DFT results

BaI2 (P4_2/mnm) by HSE -> theoretical E_gap 4.86 eV
Hf3AsN3 (P42/mnm) by HSE -> theoretical E_gap 0.15 eV
Na2InGaSe4 (P2/m) by HSE -> theoretical E_gap 1.70 eV
Cs2MgZnAs2 (P-4m2) by HSE -> theoretical E_gap 1.20 eV
Ba3AlO3NH2 (Fmm2) by HSE -> theoretical E_gap 4.46 eV
Ba7Hf8S23 (Pc) by HSE -> theoretical E_gap 0.00 eV
Mg9W12(OH)2S24Cl16 (P3) by HSE -> theoretical E_gap 2.38 eV
K2BeTiO4 (Pca2_1) by HSE -> theoretical E_gap 6.30 eV
RbPb2BiSe4 (R-3m) by HSE06 with spin-orbit coupling -> theoretical E_gap 0.52 eV
LiAl7O2N6 (P-3m1) by HSE -> theoretical E_gap 2.82 eV
Mn8Ga2Al7Sn (Cmcm) by r²SCAN -> theoretical E_gap 0.00 eV
CeNiGa (P-62m) by r²SCAN -> theoretical E_gap 0.00 eV
Si6B15N14 (P-3) by HSE -> theoretical E_gap 0.73 eV
Sc5Si4N5 (P4/mmm) by r²SCAN -> theoretical E_gap 0.00 eV
Ti5Hg3B4CN (P3m1) by r²SCAN -> theoretical E_gap 0.00 eV
NiPtZn3Si (F-43m) by r²SCAN -> theoretical E_gap 0.00 eV